Calculated properties

ωB97M-V/SMD//B3LYP-D4 predicts that intermediate, Hf-N cleavage in HfF3-NH2 by H3PO4 (aq), oxidized Hf-nitride surface cluster model (3 further explicit waters, etchant at 1 mol/L, a path on which the metal first binds the new group; at this point: with the bond whole and a new group other than water on the metal) has a Wiberg bond order between the central Hf and the leaving N of 0.35, a partial charge on the central Hf from IAO population analysis of 1.87 e and a net atomic charge of the leaving N from IAO population analysis of -0.81 e.